Compound & Space group & Case & Theory & Remark & Result \\
\hline
Mn5Ge2 & Ibam & at 300 K & DFT (r2SCAN) & metallic, and in good metals electrons carry most of the heat; the lattice part leaves out scattering by electrons, so may be too high & lattice thermal conductivity 3.8 W/(m K); isotopically pure lattice thermal conductivity 3.8 W/(m K); lattice thermal conductivity in 100 nm grains 3.1 W/(m K); lattice thermal diffusivity 1.4 mm²/s; isochoric heat capacity 2.68 MJ/(m³ K); heat capacity weighted anharmonic linewidth percent of frequency 1.8 \\
NaBa$_{3}$NbO$_{6}$ & #167 & at 600 K & DFT (r2SCAN) & - & lattice thermal conductivity 1.7 W/(m K); isotopically pure lattice thermal conductivity 1.7 W/(m K); lattice thermal conductivity in 100 nm grains 1.5 W/(m K); lattice thermal diffusivity 0.73 mm²/s; isochoric heat capacity 2.39 MJ/(m³ K); heat capacity weighted anharmonic linewidth percent of frequency 7.0 \\
Sr$_{3}$MnAs$_{3}$ & #62 & at 600 K & r2SCAN+rVV10 & metallic, and in good metals electrons carry most of the heat; the lattice part leaves out scattering by electrons, so may be too high & lattice thermal conductivity (a) 0.53 W/(m K); lattice thermal conductivity (b) 1.2 W/(m K); lattice thermal conductivity (c) 0.68 W/(m K) \\
BiMgRuO$_{6}$ & #163 & at 300 K & DFT (r2SCAN) & - & lattice thermal conductivity (a) 5.7 W/(m K); lattice thermal conductivity (b) 5.7 W/(m K); lattice thermal conductivity (c) 2.6 W/(m K) \\
HoBi$_{2}$O$_{4}$I & #123 & at 300 K & DFT (r2SCAN) & - & lattice thermal conductivity 5.6 W/(m K); isotopically pure lattice thermal conductivity 5.6 W/(m K); lattice thermal conductivity in 100 nm grains 4.2 W/(m K); lattice thermal diffusivity 2.9 mm²/s; isochoric heat capacity 1.95 MJ/(m³ K); heat capacity weighted anharmonic linewidth percent of frequency 3.1 \\
calcium tantalum oxynitride & #26 & at 300 K & DFT (r2SCAN) & - & lattice thermal conductivity 3.9 W/(m K); isotopically pure lattice thermal conductivity 3.9 W/(m K); lattice thermal conductivity in 100 nm grains 3.0 W/(m K); lattice thermal diffusivity 1.5 mm²/s; isochoric heat capacity 2.64 MJ/(m³ K); heat capacity weighted anharmonic linewidth percent of frequency 2.5 \\
AlSiSe & R-3m & at 600 K & r2SCAN+rVV10 & - & lattice thermal conductivity (a) 18 W/(m K); lattice thermal conductivity (b) 18 W/(m K); lattice thermal conductivity (c) 1.2 W/(m K) \\
AgGaGeSe$_{4}$ & #82 & at 600 K & r2SCAN+rVV10 & - & lattice thermal conductivity 1.1 W/(m K); isotopically pure lattice thermal conductivity 1.1 W/(m K); lattice thermal conductivity in 100 nm grains 0.82 W/(m K); lattice thermal diffusivity 0.68 mm²/s; isochoric heat capacity 1.65 MJ/(m³ K); heat capacity weighted anharmonic linewidth percent of frequency 4.4 \\